crystal	space group	functional	mean linear thermal expansion at 300 K by a learned potential [10⁻⁶/K]	mean Grüneisen parameter at 300 K by a learned potential	thermal pressure coefficient at 300 K by a learned potential [MPa/K]	thermal expansion along a at 300 K by a learned potential [10⁻⁶/K]	thermal expansion along b at 300 K by a learned potential [10⁻⁶/K]	thermal expansion along c at 300 K by a learned potential [10⁻⁶/K]
Lu3Pd3Bi2As	P-62m	a learned potential, quasi-harmonic to first order, on a structure that the potential relaxed and DFT didn't	17.4	2.67	5.18	16.4	16.4	19.4